crystal & symmetry & system & theory & result \\
\hline
Hf2Pt9Zn & #123 & substitutional Cu on the Pt site (site 2 of 4), 1 in 18 & DFT-PBEsol & ΔE_sub 0.74 eV \\
Sr2Ir & - & (110) film, about 8 Å thick, with Rh for the outermost Ir & DFT-r2SCAN & vacuum work function 2.80 eV \\
Sr2AlGeP & #11 & - & DFT-r2SCAN & Debye temperature from elastic constants 275.0 K \\
Mg5MnPt6 & Immm & (001) surface, 18.7 Å film & DFT-HSE06 & calculated E_g 0.00 eV \\
Nb4Ru5Zn & #123 & - & MACE-MPA-0 (machine-learned potential) & cell volume per atom 15.7 Å³/atom \\
wolframite-type magnesium molybdate & - & - & DFT-PBEsol & G_Hill 38.41 GPa; E_VRH 105.4 GPa; ν_H 0.372 \\
Cd2P2O7 & P-1 & neutral P vacancy (site 1 of 2), 44-atom cell, from the pure elements & MACE-MPA-0+D3(BJ) (machine-learned potential) & defect formation enthalpy ΔH_f 10.90 eV \\
ScNiZn4 & #51 & substitutional Ta on the Sc site, 1 in 4 & DFT-r2SCAN & density of states N(E) averaged over approximately E_F ± 0.4 eV 0.429 states/eV per atom \\
Hf3Au5 & #123 & (110) slab, 9.9 Å film & DFT-HSE06 & density of states N(E) averaged over approximately E_F ± 0.2 eV 0.297 states/eV per atom \\
BaCaSb & P4/nmm & (001) surface, 17.6 Å film & DFT (LDA) & vacuum work function 0.59 eV \\
Sr3Al2Si2 & Immm & - & PET-OMat-S (machine-learned potential) & ΔH_f -0.40 eV/atom \\
BaTiBi3 & #194 & (10-10) slab, 13.0 Å film & DFT-PBEsol & density of states N(E) averaged over approximately E_F ± 0.2 eV 0.590 states/eV per atom \\